Simulation summary

[rev-vdW-DF2 with HSE06 band edges] ordered Hf0.5Zr0.5O2 (P-1), Cr_i, chemically ordered alloy, elemental reservoirs (Δμi = 0 for all species) (remark: a lower state may be missing; not checked against measurements): formation energy with the Fermi level at midgap = 1.62 eV, most stable charge state with the Fermi level at midgap = 2 e
[LAK on r²SCAN geometries] amorphous indium gallium zinc oxide with an atomic ratio of In:Ga:Zn = 1:4:1, Ga atom (bonded to 4 O; 3.17 Å from the defect) at an O vacancy (charge 0; the missing O was bonded to 1 Ga and 2 Zn; nearest metals Zn at 1.5 Å, Ga at 1.7 Å, Zn at 1.9 Å, Ga at 3.2 Å and In at 3.6 Å) (remark: such values missed their lab check; a learned potential made the glass; includes a lasting rearrangement of the glass): NQCC C_Q for Ga-71 = 14.3 MHz
[ωB97X-D3(BJ)] transition state of the gas-phase ligand exchange Rh(acac)(cod) + BCl3 → Rh(cod)Cl + BCl2OC(CH3)(CHC(CH3)(O)), singlet path, step 2 of 2; acac: acetylacetonate, cod: 1,5-cyclooctadiene: distance between the Rh and O atoms whose bond is broken in the reaction = 2.12 Å, Rh-O MBO (bond broken on reaction) = 0.26, distance between the B and Cl atoms whose bond is broken in the reaction = 2.63 Å, B-Cl MBO (bond broken on reaction) = 0.25, r_Rh–Cl (bond formed during the reaction) = 2.37 Å, Rh-Cl Mayer bond order (bond formed by the reaction) = 0.62
[harmonic transition-state theory on RPBE//rev-vdW-DF2] reaction MoH2Cp2* → MoH2(Cp)* + (Cp)* on Si-terminated tetragonal MoSi2(112) precovered with 19.4 Mo per nm², A = 1.65 nm² (remark: an adsorbate's ring lies on the surface, and has nearly left its metal; an adsorbed state may be short-lived; the surface itself rearranges; may be too fast, as any rise to the separated fragments isn't counted; DFT didn't follow the whole path): log10 of the rate constant of the forward reaction in s⁻¹ at 200 °C = 5.3, log10 of the rate constant of the forward reaction in s⁻¹ at 300 °C = 6.4, log10 of the rate constant of the forward reaction in s⁻¹ at 400 °C = 7.2